transition-state theory on optB88-vdW//r2SCAN+rVV10 gives the reaction O-H* + InCp → O-In* + CpH (InCp = (cyclopentadienyl)indium) on amorphous SiO2 with 4.1 OH/nm² (1.45 nm² cell, gas at 10 Pa) (remark: r2SCAN+rVV10 missed its lab check on sticking probabilities; one patch of a glass that a learned potential made; the adsorbed and transition states count from slightly different forms of the surface; the slab has a lower form) a log10 of the net rate per site in s⁻¹, ignoring competing reactions (150 °C) of 3.7, a log10 of the net rate per site in s⁻¹, ignoring competing reactions (250 °C) of 3.2, a log10 of the net rate per site in s⁻¹, ignoring competing reactions (350 °C) of 2.9 and a log10 of the net rate per site in s⁻¹, ignoring competing reactions (450 °C) of 2.7. transition-state theory on r2SCAN+rVV10 predicts that the reaction N-H* + MoO2Cl2 → N-MoO2Cl* + HCl at a full inhibitor layer of 1,2-ethanedithiol (bound by ethanedithiol + NH2* → C2H5S2* + NH3; 3.4 per nm²), less one molecule per cell, on a-Si3N4 with 4.3 NH2/nm² and 4.3 NH/nm² (1.16 nm² cell, gas at 10 Pa) (remark: not checked against measurements; an unconfirmed saddle; its edge-sharing tetrahedra may be unusually reactive; one patch of a glass that a learned potential made; the reference layer relaxed to a lower form; the slab has a lower form; with estimated vibrations) has a log10 of the net rate per site in s⁻¹, ignoring competing reactions (250 °C) of -3.0, a log10 of the net rate per site in s⁻¹, ignoring competing reactions (400 °C) of -2.7 and a log10 of the net rate per site in s⁻¹, ignoring competing reactions (550 °C) of -2.5. transition-state theory on r2SCAN+rVV10 gives the reaction RuCpEt(CO)2 → Ru(C5H5)Et(CO)* + CO* (RuCpEt(CO)2 = dicarbonyl(cyclopentadienyl)(ethyl)ruthenium) at a full inhibitor layer of aniline (bound by aniline → C6H6N* + ½ H2; 1.9 per nm²) on bare Ru(0001) surface (1.57 nm² cell, gas at 10 Pa) (remark: not checked against measurements; the inhibitors move aside, over an unknown barrier; the product can fall back, so it assumes a further step that takes 1 s; with estimated vibrations) a log10 of the net rate per site in s⁻¹, ignoring competing reactions (150 °C) of 3.6, a log10 of the net rate per site in s⁻¹, ignoring competing reactions (250 °C) of 3.2 and a log10 of the net rate per site in s⁻¹, ignoring competing reactions (350 °C) of 2.7. transition-state theory on rev-vdW-DF2//r2SCAN+rVV10 gives the reaction [C5H14NSi]* + SiH2(NEt2)2 → NEt2* + [C5H14NSi]SiH2(NEt2)* (SiH2(NEt2)2 = bis(diethylamino)silane) at a full inhibitor layer of (dimethylamino)trimethylsilane (bound by SiMe3(NMe2) → SiC5H14N* + ½ H2; 2.0 per nm²) on bare W(110) surface (1.48 nm² cell, gas at 10 Pa) (remark: not checked against measurements; from a constrained structure, not a true saddle; the final products' energy is unknown; with estimated vibrations) a log10 of the net rate per site in s⁻¹, ignoring competing reactions (150 °C) of -44.7, a log10 of the net rate per site in s⁻¹, ignoring competing reactions (250 °C) of -36.9 and a log10 of the net rate per site in s⁻¹, ignoring competing reactions (350 °C) of -31.5. transition-state theory on rev-vdW-DF2//r2SCAN+rVV10 gives the reaction O-H* + SiMe2(nBu)(NMe2) → O-SiMe2(nBu)* + HNMe2 (SiMe2(nBu)(NMe2) = butyl(dimethylamino)dimethylsilane) on amorphous HfO2 with 6.7 OH/nm² (1.19 nm² cell, gas at 10 Pa) (remark: this method missed its lab check on sticking probabilities; crowded by its periodic images; one patch of a glass that a learned potential made) a log10 of the net rate per site in s⁻¹, ignoring competing reactions (150 °C) of -3.9, a log10 of the net rate per site in s⁻¹, ignoring competing reactions (250 °C) of -4.0, a log10 of the net rate per site in s⁻¹, ignoring competing reactions (350 °C) of -4.1 and a log10 of the net rate per site in s⁻¹, ignoring competing reactions (450 °C) of -4.1. transition-state theory on rev-vdW-DF2//r2SCAN+rVV10 predicts that the reaction Mo(MeCp)(CO)2(NO) → O* + C8H7MoNO2* (Mo(MeCp)(CO)2(NO) = dicarbonyl(methylcyclopentadienyl)(nitrosyl)molybdenum) at a full inhibitor layer of (dimethylamino)trimethylsilane (bound by SiMe3(NMe2) → SiC5H14N* + ½ H2; 2.0 per nm²), less one molecule per cell, on bare Mo(110) (1.54 nm² cell, gas at 10 Pa) (remark: not checked against measurements; an unconfirmed saddle; with estimated vibrations) has a log10 of the net rate per site in s⁻¹, ignoring competing reactions (150 °C) of 4.2, a log10 of the net rate per site in s⁻¹, ignoring competing reactions (250 °C) of 4.2 and a log10 of the net rate per site in s⁻¹, ignoring competing reactions (350 °C) of 4.1. transition-state theory on optB88-vdW//r2SCAN+rVV10 gives the reaction Mo(cht)(CO)3 → Mo(cht)(CO)2* + CO (Mo(cht)(CO)3 = tricarbonyl(cycloheptatriene)molybdenum) at a full inhibitor layer of ethanol (bound by EtOH + OH* → C2H5O* + H2O; 5.4 per nm²) on amorphous Al2O3 with 7.2 OH/nm² (1.11 nm² cell, gas at 10 Pa) (remark: not checked against measurements; from a constrained structure, not a true saddle; one patch of a glass that a learned potential made; the final products' energy is unknown; the slab has a lower form; with estimated vibrations) a log10 of the net rate per site in s⁻¹, ignoring competing reactions (150 °C) of -57.3, a log10 of the net rate per site in s⁻¹, ignoring competing reactions (250 °C) of -46.8 and a log10 of the net rate per site in s⁻¹, ignoring competing reactions (350 °C) of -39.6. transition-state theory on HSE06-D3(BJ)//r2SCAN+rVV10 gives the reaction O-H* + HfCp(OMe)3 → O-Hf(OMe)3* + CpH (HfCp(OMe)3 = (cyclopentadienyl)trimethoxohafnium) on model native oxide of Cu: Cu2O(100), bridging OH coverage 5.6 per nm² (1.43 nm² cell, gas at 10 Pa) (remark: r2SCAN+rVV10 missed its lab check on sticking probabilities; with estimated vibrations) a log10 of the net rate per site in s⁻¹, ignoring competing reactions (150 °C) of 0.5, a log10 of the net rate per site in s⁻¹, ignoring competing reactions (250 °C) of -0.4, a log10 of the net rate per site in s⁻¹, ignoring competing reactions (350 °C) of -1.0 and a log10 of the net rate per site in s⁻¹, ignoring competing reactions (450 °C) of -1.4. transition-state theory on rev-vdW-DF2//r2SCAN+rVV10 gives the reaction Mo(PhEt)2 → C16H19Mo* + H* (by C-H scission, on the surface's metal atoms; Mo(PhEt)2 = bis(ethylbenzene)molybdenum) at a full inhibitor layer of 3-hexyne (bound by hexyne → C6H9* + ½ H2; 2.8 per nm²), less one molecule per cell, on bare TiN(100) (1.78 nm² cell, gas at 10 Pa) (remark: not checked against measurements; a spectator ligand has slipped on or left its metal; a structure isn't fully relaxed; an unconfirmed saddle; assumes that the H is carried off; with estimated vibrations) a log10 of the net rate per site in s⁻¹, ignoring competing reactions (150 °C) of -8.6, a log10 of the net rate per site in s⁻¹, ignoring competing reactions (250 °C) of -7.4 and a log10 of the net rate per site in s⁻¹, ignoring competing reactions (350 °C) of -6.4. transition-state theory on rev-vdW-DF2//r2SCAN+rVV10 gives the reaction Si-H* + Hf(MeCp)2Me(OMe) → Si-Hf(MeCp)2(OMe)* + CH4 (Hf(MeCp)2Me(OMe) = methoxo(methyl)bis(methylcyclopentadienyl)hafnium) on Si(100)-(2×1), with one H on each dimer atom (1.18 nm² cell, gas at 10 Pa) (remark: this method missed its lab check on sticking probabilities; with estimated vibrations) a log10 of the net rate per site in s⁻¹, ignoring competing reactions (150 °C) of -10.1, a log10 of the net rate per site in s⁻¹, ignoring competing reactions (250 °C) of -8.5, a log10 of the net rate per site in s⁻¹, ignoring competing reactions (350 °C) of -7.3 and a log10 of the net rate per site in s⁻¹, ignoring competing reactions (450 °C) of -6.5. transition-state theory on r2SCAN+rVV10 gives the reaction OH* + BuPO3H2 → O2P(OH)Bu* + H2O (BuPO3H2 = butylphosphonic acid) on hydroxylated m-ZrO2(-111) with 4.5 bridging OH/nm² (1.33 nm² cell, gas at 10 Pa) (remark: this method missed its lab check on sticking probabilities; an upper limit; includes a rearrangement of the surface; no saddle was found; with estimated vibrations) a log10 of the net rate per site in s⁻¹, ignoring competing reactions (150 °C) of 4.3, a log10 of the net rate per site in s⁻¹, ignoring competing reactions (250 °C) of 4.3, a log10 of the net rate per site in s⁻¹, ignoring competing reactions (350 °C) of 4.3 and a log10 of the net rate per site in s⁻¹, ignoring competing reactions (450 °C) of 4.2. transition-state theory on rev-vdW-DF2//r2SCAN+rVV10 gives the reaction HfCl4 → HfCl3* + Cl* at a full inhibitor layer of butanethiol (bound by BuSH → C4H9S* + H*; 4.4 per nm²), less one molecule per cell, on bare NiSi(010) slab cut from the Pnma cell with b as its shortest edge (1.13 nm² cell, gas at 10 Pa) (remark: not checked against measurements; a higher saddle may lie on the way; other bonds change too; the product can fall back, so it assumes a further step that takes 1 s; the reference layer relaxed to a lower form; the slab has a lower form; with estimated vibrations) a log10 of the net rate per site in s⁻¹, ignoring competing reactions (150 °C) of -6.9, a log10 of the net rate per site in s⁻¹, ignoring competing reactions (250 °C) of -8.0 and a log10 of the net rate per site in s⁻¹, ignoring competing reactions (350 °C) of -8.8. transition-state theory on HSE06-D3(BJ)//r2SCAN+rVV10 gives the reaction O-H* + Hf(NMe2)4 → O-Hf(NMe2)3* + HNMe2 (Hf(NMe2)4 = tetrakis(dimethylamido)hafnium) at a full inhibitor layer of pyridine (bound by pyridine + H* → C5H6N*; 1.4 per nm²), less one molecule per cell, on amorphous TiO2 with 4.1 OH per nm² (1.46 nm² cell, gas at 10 Pa) (remark: not checked against measurements; from a constrained structure, not a true saddle; one patch of a glass that a learned potential made; with estimated vibrations) a log10 of the net rate per site in s⁻¹, ignoring competing reactions (150 °C) of 4.1, a log10 of the net rate per site in s⁻¹, ignoring competing reactions (250 °C) of 4.1 and a log10 of the net rate per site in s⁻¹, ignoring competing reactions (350 °C) of 4.0.